{"compound": "Mn5CrO12", "space_group": "C2/m, no. 12", "method": "r2SCAN+U+rVV10", "energy above hull [meV/atom]": 104, "density [g/cm³]": 4.58}